First-principles data

Calculations on Cs3H4NaPd2 (#38) with PET-MAD-S 1.6+D3(BJ) (machine-learned potential) yield a ΔE_f of -0.2 eV/atom. With MACE-MPA-0 (machine-learned potential), we obtain for PtRu2Ti3 (#123) a ΔE_f of -0.8 eV/atom. Calculations on Mn2Ag5Ga (Pbam) with r2SCAN (remark: not the ground state) yield a ΔE_f of 0.0 eV/atom. Calculations on SnHg3S4 (P-43m) with HSE06 yield a ΔE_f of -0.2 eV/atom. Calculations on Se6TaW2 (#8) with mBEEF (remark: doubtful: it includes the strain energy of another functional's geometry) yield a ΔE_f of -0.5 eV/atom. With MACE-MPA-0 (machine-learned potential), we obtain for Cu2SSnTe3Zn (#8) a ΔE_f of -0.3 eV/atom. With HSE06, we obtain for CaMg (#62) a ΔE_f of 0.0 eV/atom. With r²SCAN+rVV10, we obtain for PtS3TeW (#156) a ΔE_f of -0.4 eV/atom. Calculations on In2SeTe (#164) with BEEF-vdW yield a ΔE_f of -0.4 eV/atom. With r2SCAN, we obtain for Ba2CaSe3 (#164) a ΔE_f of -2.3 eV/atom. Calculations on AuGaHg2Te4 (#121) with PET-OMat-S (machine-learned potential) yield a ΔE_f of -0.2 eV/atom. With PBEsol, we obtain for O4TiV (#26) a ΔE_f of -2.7 eV/atom. With r2SCAN, we obtain for CdH6Pb2 (#139) a ΔE_f of 0.4 eV/atom. Calculations on Se4TaTe2W2 (#156) with r²SCAN+rVV10 yield a ΔE_f of -0.5 eV/atom. Calculations on SrLiAs (P63/mmc) with HSE06 yield a ΔE_f of -1.2 eV/atom. Calculations on CdCu2S3SiTe (#8) with r2SCAN yield a ΔE_f of -0.5 eV/atom.